First-principles data

We ran r²SCAN on ZrNbC2 (space group P4/mmm) and found that its bulk modulus B0 is 270 GPa.

We ran r²SCAN+rVV10 on Ba4SrS5 (space group Immm, #71) and found that its bulk modulus B0 is 48 GPa.

We ran r²SCAN on ScHf4S8 (space group R-3m, #166) and found that its bulk modulus B0 is 69 GPa.

When Ti3Mn2Si3 (space group Cmcm, #63) is calculated with r²SCAN, the bulk modulus B0 is 126 GPa.

We ran r²SCAN on InAlIrO6 (space group P-31c, #163) and found that its bulk modulus B0 is 183 GPa.

We ran r²SCAN+rVV10 on PbGeS3 (space group P21/c, #14) and found that its bulk modulus B0 is 27 GPa.

We ran r²SCAN on La2YPdPt2Sn3 (space group Amm2, #38) and found that its bulk modulus B0 is 100 GPa.

We ran r²SCAN on Mg2Ag2Ga3 (space group C2/m, #12) and found that its bulk modulus B0 is 71 GPa.

We ran r²SCAN on Cu3Al (space group I4/mmm, #139) and found that its bulk modulus B0 is 151 GPa.

We ran r²SCAN+rVV10 on monoclinic arsenic selenide (space group P21/c, #14) and found that its bulk modulus B0 is 20 GPa. In experiments on As2Se3 (amorphous), the bulk modulus is 14.37 GPa (298 K, adiabatic).

We ran r²SCAN on HfNiIrPt (space group Pmmm, #47) and found that its bulk modulus B0 is 244 GPa.

When CoCrN2 (space group R3m, #160) is calculated with r²SCAN, the bulk modulus B0 is 189 GPa.